Computed values

r²SCAN+rVV10 run on AlGa3Sb4 [P-43m] finished: mean atomic volume = 28.6 Å3/atom